{"formula": "VBiEu₂O₆", "sg": "Cmc2₁", "xc": "r2SCAN shifted to the HSE06 gap", "na(589 nm)": 1.75, "nb(589 nm)": 1.80, "refractive index nc at 589 nm": 1.86}
{"formula": "InSc₄", "sg": "I4/mmm", "xc": "r2SCAN", "L* value": 74, "CIELAB a*": 1, "yellowness (b*)": -1, "chroma in the CIE L*a*b* colour space": 1}
{"formula": "HfMn₂Na₃S₆", "sg": "C2/m", "xc": "r2SCAN", "theoretical VBM–CBM gap [eV]": 0.00}
{"formula": "Zn₂Ni₉Ti", "sg": "P4/mmm", "xc": "r2SCAN", "width of the hyperbolic region [eV]": 0.00, "average interband contribution to Im(ε) in the 800–2500 nm range": 54}